First-principles data

Task: estimate the PBE result for CrCo₃ (space group Pm-3m, no. 221) (NM calculation).
Answer: average volume per atom 10.5 Å³/atom

Q: What does QSGW with the vertex give for betaII-Li₂ZnSiO₄?
A: The quasiparticle band gap from QSGW including vertex corrections is 8.31 eV and the lowest direct QP bandgap (QSGW incl. vertex correction) is 8.42 eV.

Q: What does VASP (PBEsol with hybrid band edges) give for CuI doped to 10^16 cm⁻³ with selenium and grown at 350 °C with the anion chemical potential a fraction 1 of the way from the anion-poor to the anion-rich limit?
A: The log10 hole carrier concentration (cm-3) is 19.48, the log₁₀(solubility/cm⁻³) is 17.35 and the solute supersaturation Δμ is -0.0850 eV.

Q: What does r2SCAN give for LiScTiO₄ (space group P4₁22, no. 91)?
A: The ΔHf is -3.29 eV atom⁻¹.

Q: What does HSE06 give for Be7Te5Se2 (space group P21)?
A: The calculated band gap Eg is 3.08 eV.

Task: estimate the PBEsol result for Rh₂InGe (space group Pmmn, no. 59).
Answer: volumetric mass density 9.66 g/cm³ and electronic density of states at the Fermi level N(EF) 0.37 per eV per atom

Q: What does r2SCAN give for RbAuF₆ (space group R-3, no. 148)?
A: The volumetric mass density is 5.20 g/cm³, the ΔE vs. competing phases is -187 meV atom⁻¹ and the energy of cohesion is 2.89 eV atom⁻¹.

Q: What does r2SCAN give for KNb3O3 (space group Pm-3m)?
A: The average volume per atom is 12.9 Å³/atom.

Q: What does optB86b-vdW give for Tl₃GaS₃ (space group Cmc2₁, no. 36) (NM calculation)?
A: The average volume per atom is 27.3 Å³/atom.

Q: What does derived from our DFT code (HSE06), and from the study of doping limits (r2SCAN+rVV10, against HSE06's band edges) give for Na₂SnS₃ (space group C2/m, no. 12)?
A: The doping-limit window width is 2.01 eV.

Task: estimate the r2SCAN result for CsYAu₄ (space group P6/mmm, no. 191).
Answer: average volume per atom 28.2 Å³/atom

Q: What does r2SCAN give for CsCl-type ScAu?
A: The net magnetization is 0.00 μB/atom.

Task: estimate the PBE result for NbNi₂Pt₆ (space group P-31m, no. 162).
Answer: average volume per atom 14.9 Å³/atom

Task: estimate the DFT code (r2SCAN) result for 4H-SiC:Al ([Al] = 10^18.3 cm⁻³, growth temperature 1600 °C, anion share 1) (remark: an upper limit).
Answer: log₁₀ of the concentration of compensating charges in cm⁻³ 12

Q: What does r2SCAN+D4, averaged at 300 K give for HgCd₂Cl₆ (space group C2/m, no. 12)?
A: The average hole effective mass is 2.59 m0.

Q: What does r2SCAN+rVV10 give for Ba₂ThC₆ (space group C2/c, no. 15)?
A: The bulk modulus B is 72 GPa, the rigidity modulus is 33 GPa and the Young's modulus E is 86 GPa.

Task: estimate the r2SCAN result for AcPdP (space group P-6m2, no. 187).
Answer: net magnetization 0.00 μB/atom

Task: estimate the r2SCAN result for NbRhSn (space group F-43m).
Answer: net magnetization 0.00 μB/atom

Q: What does r2SCAN give for Ce₂N₂BrCl (space group P4mm, no. 99)?
A: The volumetric mass density is 5.91 g/cm³, the ΔE vs. competing phases is 8 meV atom⁻¹ and the energy of cohesion is 5.41 eV atom⁻¹.

Task: estimate the VASP (PBE) result for Si₃Ge/Si at +1% strain (remark: positive if it keeps its carrier in the second material).
Answer: ΔEv -0.0968 eV and CBO 0.0431 eV

Task: estimate the RPBE with the computational hydrogen electrode result for the Rh(111)-supported Cu₃Ag overlayer (strain −1%).
Answer: overpotential for O₂ reduction 1.31 V and overpotential η of hydrogen evolution 0.02 V

Q: What does r2SCAN give for SmPd₂Au₃ (space group Imm2, no. 44)?
A: The ΔHf is -0.66 eV atom⁻¹.

Q: What does r2SCAN give for Ba₄O₃Cl₂ (space group P-3m1, no. 164)?
A: The volumetric mass density is 4.47 g/cm³, the ΔE vs. competing phases is 65 meV atom⁻¹ and the energy of cohesion is 4.93 eV atom⁻¹.

Q: What does r2SCAN give for CuHgIO6 (space group C2/m)?
A: The high-frequency dielectric constant ε∞ (r2SCAN) is 4.59.